r2SCAN meta-GGA predicts that the point defect $\mathrm{Ru_{C}}$ in Si$_{2}$CN$_{4}$ (silicon carbodiimide nitride) [Aea2, #41] has a Q$_{Bader}$(Ru), q = +2 of 1.47 e, a Q$_{Bader}$(Ru), q = +1 of 1.38 e, a Q$_{Bader}$(Ru), q = -1 of 1.21 e, a Q$_{Bader}$(Ru), q = -3 of 1.10 e and a Q$_{Bader}$(Ru), q = -4 of 0.99 e.